First-principles data

intermetallic MgTiZn [P4/nmm] by PBEsol -> incompressibility 70 GPa
intermetallic YPdZn2Al [Imm2] by PBEsol -> incompressibility 97 GPa
Ru4Zr3Ge [Im-3m] by PBEsol -> incompressibility 209 GPa
intermetallic Ta5Ru [C2/m] by PET-OMat-S (machine-learned potential) -> incompressibility 212 GPa
Hg3Be2Se5 [R3m] by SevenNet-0 (machine-learned potential) -> incompressibility 52 GPa
calcium magnesium sulfide Ca2MgS3 [Cc] by MACE-MPA-0 (machine-learned potential) -> incompressibility 43 GPa
Hf3CN2 [Immm] by MACE-MPA-0 (machine-learned potential) -> incompressibility 294 GPa
Ag2SrO2 [C2/c] by r2SCAN (remark: doubtful: the cell is unstable against strain in DFT) -> incompressibility 75 GPa
Li2SrSiS4 [I-42m] by PBEsol -> incompressibility 46 GPa
Al2GaAs2Sb [I-4m2] by PET-OMat-S (machine-learned potential) -> incompressibility 57 GPa
tantalum niobium cobalt silicide TaNb3Co4Si4 [P-43m] by SevenNet-0 (machine-learned potential) -> incompressibility 204 GPa
YRh2Ga3 [P6/mmm] by PET-MAD-S 1.6 (machine-learned potential) -> incompressibility 124 GPa
Sr2AsBr [R-3m] by PBEsol -> incompressibility 30 GPa
hafnium niobium ruthenium nitride HfNbRuN3 [P312] by PET-OMat-S (machine-learned potential) -> incompressibility 265 GPa
Rb4Pd2Se3S [Cm] by HSE06 -> incompressibility 30 GPa
niobium gallium antimonide Nb2GaSb3 [P-4m2] by HISS -> incompressibility 136 GPa